Hf4BC3 (Pm-3m) | PBEsol | density of states within about 0.2 eV of the Fermi energy: 0.263 states/eV per atom
In2AgMnTe4 (I-42m), -1.5% (001) biaxial strain | LDA | density of states within about 0.2 eV of the Fermi energy: 0.359 states/eV per atom | DOS spin polarization near E_F: -73.08 % | maximum spin magnetic moment on a single atom: 4.272 Bohr magnetons
PtCo2Fe3Mn2 (C2/m) | PBEsol | density of states within about 0.2 eV of the Fermi energy: 0.629 states/eV per atom | DOS spin polarization near E_F: 26.70 % | maximum spin magnetic moment on a single atom: 2.969 Bohr magnetons
Ag2Ca3AsP3 (Cm) | r²SCAN | density of states within about 0.2 eV of the Fermi energy: 0.444 states/eV per atom